Simulation summary

Calculations on a complex of Zr replacing Hf and W replacing Hf in monoclinic HfO$_2$ [P2$_1$/c, #14] (charge +1, spin 1/2, about C1 symmetry, nucleus: Hf with 7 O at 2.03 to 2.24 Å, 3.3 Å from the atom with the most spin) with r2SCAN on HSE06 geometries yield a Voronoi atomic spin population ρ of 0.001 electrons. With rev-vdW-DF2, we obtain for the reaction Hf(N(CH3)2)2Cp(NH)* → Hf(N(CH3)2)2CpN* + H* on Hf/N-terminated HfN(100) a length of the breaking N-H bond in the transition state of 1.43 Å, a magnitude of the imaginary vibrational wavenumber at the saddle point, slab kept rigid of 1364 cm^-1, a net Bader charge of the adsorbate at the transition state of -0.97 e and a zero-point vibrational energy correction to the forward reaction barrier of -0.13 eV. Calculations on the gas-phase dissociative electron attachment e⁻ + NiH(dmamp) → Ni(dmamp)⁻ + H (dmamp: 1-dimethylamino-2-methyl-2-propoxo) with r2SCAN-D4//ωB97X-D3(BJ) (remark: not checked against measurements; a ground state's spin is unsure) yield a thermochemical onset at 0 K of 2.51 eV. With r2SCAN on r2SCAN+rVV10 geometries, we obtain for an unsupported (100) nanosheet comprising 6 cationic layers of antipolar Pbca-Hf$_{0.5}$Zr$_{0.5}$O$_2$ (indexed with a = 10.0 Å, b = 5.2 Å, c = 5.1 Å, alternating Hf/Zr layers, coverage of 1 NH$_3$ per 27 Å² surface cell on each side) (remark: not checked against measurements; the bare film is only metastable) a ΔE$_{ads}$ per NH$_3$ vs. the bare slab (exothermic if negative) of -1.497 eV. With PBEsol ΔSCF on r2SCAN+rVV10 geometries, we obtain for a C atom (in a molecule with no bond to the surface; bonded to H and 2 N; C-N 1.32 to 1.35 Å) of intact adsorbed 1,2,4-triazole on α-cristobalite SiO$_2$ (101) with a trimethylsiloxy grafting density of 2.4 nm⁻² and a surface OH density of 2.4 nm⁻² (adsorbate coverage of 0.61 per nm²) (remark: its lab check passed, but had no case like this; one of several forms of this termination) a C 1s core ionization energy (relative to the vacuum level of the surface with no adsorbate, calibrated using one experimental peak) of 291.21 eV. Calculations on H at a vacancy of Ru near Ru on Al's site in RuAl [Pm$\bar{3}$m, #221] with r2SCAN + defect scattering theory (remark: not checked against measurements; it's magnetic in only some functionals) yield a residual resistivity increase per at.% of defects, dilute limit of 12.7 μΩ cm per at.%. Calculations on GaP (F-43m) with Si on 3.12% of the Ga sites (7.7×10²⁰ cm⁻³) (periodic array of neutral dopants, at the undoped r2SCAN lattice, no spin-orbit coupling) with TASK on r2SCAN geometries (remark: not checked against measurements; the sampled k-points may miss some valleys) yield a Fermi level relative to the conduction band minimum of 0.216 eV. Calculations on the symmetric [1$\bar{1}$0] tilt boundary Σ19 (116) with N solute in its core in body-centred cubic W (interstitial solute, 1.62×10¹⁴ atoms/cm²) with LAK + Landauer transport (remark: the same calculation in r2SCAN missed its lab check on pure metals' clean boundaries; may not be converged) yield a solute-induced increase in specific grain boundary resistance of -0.25 fΩ m², an areal resistance of 1.32 fΩ m², an average reflection probability R of 50.6 % and a Landauer conductance per unit cross-sectional area of 0.3824 ×10¹⁵ S/m². Calculations on an O atom (bonded to 1 In and 2 Ga; 2.81 Å from the defect) at interstitial H (charge +1; as a hydroxyl; nearest metals Ga at 2.4 Å, In at 2.5 Å, Zn at 2.6 Å, Zn at 2.7 Å and In at 3.2 Å) in amorphous In-Ga-Zn oxide (In:Ga:Zn = 2:1:3) with DFT (r2SCAN) (remark: such values missed their lab check; a learned potential made the glass; includes a lasting rearrangement of the glass) yield a ¹⁷O quadrupole coupling constant (C_Q) of 5.07 MHz and an electric field gradient asymmetry parameter of 0.26. Calculations on the band of the antisymmetric C-H stretch of CH3 bonded to N (the higher in wavenumber of 2 such; 3 modes per cell) at the reacting site after the step Ge-H* + Hf(NMe2)4 → Ge-Hf(NMe2)3* + HNMe2 on fully H-covered Ge(111) surface (one terminal H per first-layer Ge) (1.2 nm² surface cell) with DFT (PBEsol) (remark: the product may have lower forms) yield a harmonic vibrational frequency (intensity-weighted average) of 3024 cm^-1. With DFT (r2SCAN), we obtain for the recoil ejection of N from the surface of free monolayer of h-BN (kick 50° from the outward normal at a random open azimuth to the N atom, which has 3 N-B bonds to the surface and is outermost, 4.06 nm² cell at 0 K) (remark: not checked against measurements) an unrelaxed removal energy of neutral N (all atoms fixed) of 13.19 eV. With DFT (r2SCAN), we obtain for ordered Pt-for-Ru substitution (1 per 16 Ru sites) in Ru [P6$_3$/mmc, #194] (P$\bar{6}$m2 Ru$_{15}$Pt simulation cell, zero net charge) (remark: good to about 1 Å³) a (V$_{alloy}$ − V$_{host}$) per Pt atom of 1.5 Å^3.